ZnAuGe (F-43m), Ag<sub>Au</sub>, 1 in 8
functional: PET-OMat-S (machine-learned potential)
ΔE<sub>sub</sub>: 0.8 eV

Ca<sub>8</sub>As<sub>5</sub>Se (I-4), Si<sub>As</sub> (site 1 of 2), 1 in 10
functional: PET-OMat-S (machine-learned potential)
ΔE<sub>sub</sub>: 2.4 eV

KH3Cu2S2O10 (C2/m), Li substituting for Cu, 1 in 4
functional: r2SCAN meta-GGA
ΔE<sub>sub</sub>: -2.4 eV

Zn<sub>2</sub>Hg<sub>2</sub>CdTe<sub>5</sub> (P1), Al<sub>Zn</sub> (site 2 of 2), 1 in 6
functional: r2SCAN meta-GGA
remark: doubtful: the k-mesh, or the interpolation on it, may be too coarse
ΔE<sub>sub</sub>: 0.8 eV

Zn<sub>2</sub>Ta (P6<sub>3</sub>/mmc), Li<sub>Zn</sub> (6-fold site), 1 in 24
functional: MACE-MPA-0 (machine-learned potential)
ΔE<sub>sub</sub>: 0.6 eV

Ga<sub>3</sub>Pt<sub>4</sub>CaSr<sub>2</sub> (C222), Co<sub>Pt</sub> (site 3 of 3), 1 in 12
functional: DFT (PBEsol)
ΔE<sub>sub</sub>: 2.3 eV

Sn<sub>2</sub>Zn<sub>2</sub>PAs<sub>3</sub> (C2), Ge<sub>P</sub>, 1 in 4
functional: rSCAN
remark: doubtful: it includes the strain energy of another functional's geometry
ΔE<sub>sub</sub>: 1.2 eV

η2-CuAl, In<sub>Cu</sub> (site 3 of 3), 1 in 15
functional: BEEF-vdW
remark: doubtful: it includes the strain energy of another functional's geometry
ΔE<sub>sub</sub>: 2.2 eV

gamma-WO<sub>3</sub>, Cd<sub>W</sub> (site 2 of 2), 1 in 8
functional: HSE06 hybrid DFT
remark: doubtful: it includes the strain energy of another functional's geometry
ΔE<sub>sub</sub>: 12.2 eV

B20 PtAl (P213), V substituting for Al, 1 in 32
functional: r2SCAN+D3(BJ)
ΔE<sub>sub</sub>: 1.7 eV

CeCo4B4-type Rh<sub>4</sub>YB<sub>4</sub>, C<sub>B</sub>, 1 in 16
functional: r2SCAN meta-GGA
ΔE<sub>sub</sub>: 1.8 eV

Pd<sub>8</sub>MgCa<sub>3</sub> (R3m), Hf<sub>Ca</sub> (next to 3 Ca, 1 Mg and 12 Pd), 1 in 12
functional: DFT-LDA
remark: doubtful: it includes the strain energy of another functional's geometry
ΔE<sub>sub</sub>: 0.7 eV

Rh<sub>2</sub>CaBaGe<sub>2</sub> (P4mm), Sb<sub>Ge</sub> (site 2 of 2), 1 in 8
functional: r2SCAN meta-GGA
ΔE<sub>sub</sub>: 0.0 eV

Zn<sub>2</sub>ScLa (P4/mmm), Y<sub>La</sub>, 1 in 8
functional: HSE06 hybrid DFT
remark: doubtful: it includes the strain energy of another functional's geometry
ΔE<sub>sub</sub>: -0.1 eV

Sn<sub>3</sub>Ru<sub>4</sub>Sc (I4/mmm), As<sub>Sn</sub> (site 2 of 2), 1 in 12
functional: MACE-MPA-0 (machine-learned potential)
ΔE<sub>sub</sub>: 0.3 eV

CuY<sub>2</sub>Ca (P4/mmm), Zn<sub>Cu</sub>, 1 in 8
functional: r2SCAN+SOC
remark: doubtful: it includes the strain energy of another functional's geometry
ΔE<sub>sub</sub>: -0.3 eV